DFT results

Q: What does r2SCAN give for the (101) surface plane of lanthanum zinc oxide (La3ZnO) in Imma (remark: on the LaZn side of (101), next to La and Zn)?
A: The dissociation barrier of adsorbed N2 (r2SCAN) is 0.14 eV and the r²SCAN co-adsorption energy of adjacent N2 fragments is -4.13 eV.

Q: What does r2SCAN give for intermetallic Zr2PdGa3(001) in Cm (remark: on the second side of (001), next to Ga, Pd and Zr)?
A: The dissociation barrier of adsorbed N2 (r2SCAN) is 1.13 eV, the activation barrier Ea for dissociative adsorption of N2(g) calculated with the r2SCAN functional is 0.36 eV, the r²SCAN co-adsorption energy of adjacent N2 fragments is -0.96 eV and the ETS(N2 dissociation, r²SCAN) is 0.359 eV.